compound & functional & mean discharge potential against lithium with a lower cut-off of 1.5 V [V] & lithium storage capacity with a lower cutoff voltage of 1.5 V [mAh/g] & volume expansion on discharge to 1.5 V vs. Li metal [%] & proportion of total capacity available from complete Bi reduction [%] \\
\hline
monoclinic BiO$_{3}$Sr & r2SCAN meta-GGA & 1.97 & 311 & 53 & 100 \\